Calculated properties

We ran DFT-LDA on the (100) surface of HfNi₇As₂ in I4/mmm (5.6 Å film) (remark: doubtful: it includes the strain energy of another functional's geometry) and found that its E_surf is 2.29 J m-2.
When the (100) surface of AgZnAsO₄ in I4̄ (7.5 Å film) is calculated with TASK, the calculated smallest valence-to-conduction band gap at the same k-point is 2.522 eV.
When Co8Fe4Si3Ge in P4/mmm is calculated with MS-PBEl (remark: doubtful: it includes the strain energy of another functional's geometry), the mixing energy relative to Co₂FeSi and Co₂FeGe in the Pm3̄m structure is 2.197 meV/atom.
We ran DFT (PBEsol) on Nb₈V in I4/mmm and found that its DOS within ~0.4 eV of E_F is 1.413 states/eV per atom.
We ran r2SCAN meta-GGA on Va(Hf)⁰ (site 2 of 2) in Hf₂GaC in R3m (28-atom cell) and found that its DOS within ~0.4 eV of E_F is 0.398 states/eV per atom.
We ran optPBE-vdW on Br substituting for P in MoP in P3m1 (1 in 18) and found that its DOS within ~0.4 eV of E_F is 0.422 states/eV per atom.
When Sc₄RuCu₂Zn in R3̄m is calculated with OFR2, the DOS within ~0.4 eV of E_F is 0.666 states/eV per atom.
When Cl(Te) (site 1 of 3) in Ga₈Te₃Se₅ in Pm (1 in 6) is calculated with optB86b-vdW, the calculated energy separation between the highest filled and lowest empty states is 0.000 eV.
We ran r2SCAN+D3(BJ) on Cd(Ga) (site 2 of 3) in In₅Ga₃Se₇S in P1 (1 in 6) (remark: doubtful: the moment doesn't fit the electron count, so bands are partly filled on this k-mesh) and found that its total spin moment m_s of the cell is 0.556 μ_B and its largest local magnetic moment (spin contribution) is 0.042 μ_B.
We ran r2SCAN meta-GGA on a neutral O vacancy (site 1 of 3) in Ca2CoWO6 in P21/c (40-atom cell) and found that its average nearest-neighbor outward relaxation at the defect site is 0.021 Å and its largest displacement of a host atom is 0.160 Å.
When the (101) surface of Ba₅Zn₄Ga in P4/mmm (11.7 Å film) is calculated with DFT-LDA (remark: doubtful: it includes the strain energy of another functional's geometry), the E_surf is 0.94 J m-2.
When Va(Th)⁰ in β-ThSi₂ (24-atom cell, Si-rich) is calculated with TM (remark: doubtful: it includes the strain energy of another functional's geometry), the formation enthalpy is 2.58 eV.
When Hf₆MnZn₅ in Immm is calculated with r2SCAN+rVV10 (remark: doubtful: it includes the strain energy of another functional's geometry), the ΔH_f is -0.22 eV/atom.
When CoPdNi₃ in R3m is calculated with r2SCAN meta-GGA, the DOS within ~0.2 eV of E_F is 1.103 states/eV per atom, the spin polarization near E_F is -71.74 % and the largest local magnetic moment (spin contribution) is 2.005 μ_B.
When a sheet of ZrReS₄ is calculated with rev-vdW-DF2, the work function is 5.81 eV.
We ran HSE06 hybrid DFT on Hf substituting for Ti (14-fold site) in Ti5Si4 in P41212 (1 in 20) and found that its DOS within ~0.4 eV of E_F is 0.452 states/eV per atom.
As measured, bulk Au2Al (phase not stated) has a band gap of 0 eV (metallic, no gap). We ran HSE06 hybrid DFT on the (101) surface of MoSi2-type Au₂Al (6.2 Å film) and found that its calculated energy gap is 0.00 eV.
We ran r2SCAN+rVV10 on Ba₆MoWO₁₂ in R3̄ (remark: doubtful) and found that its CBM effective mass is 1.59 m₀.
When SrIr₂P₂ in P3₂ is calculated with r2SCAN meta-GGA, the unit cell dimension a is 6.730 Å and the lattice parameter c is 7.109 Å.
We ran AM05 on the (100) surface of ScSeS in P1̄ (7.4 Å film) and found that its calculated energy gap is 0.65 eV.
We ran HSE06 hybrid DFT on SrPtAuSn2 in P4/nmm (remark: doubtful) and found that its DOS within ~0.2 eV of E_F is 0.304 states/eV per atom.
When TiNbAlN in P6̄m2 is calculated with r2SCAN meta-GGA, the volume per atom is 13.6 Å³ per atom.
We ran TM on Ga(Zn)⁰ (site 3 of 3) in ScZn₃GaO₆ in R3m (33-atom cell, from the pure elements) (remark: doubtful: it includes the strain energy of another functional's geometry) and found that its formation enthalpy is -0.13 eV.
When a (10-10) film of Li₃YAs₂ (about 11 Å thick (on the ordered crystal's own axes), with Na for the outermost Li) is calculated with optB86b-vdW, the EA is 3.07 eV.